Task: estimate the r2SCAN+SOC result for SnPdSr (#189).
Answer: DOS within ~0.4 eV of E_F 0.437 states/eV per atom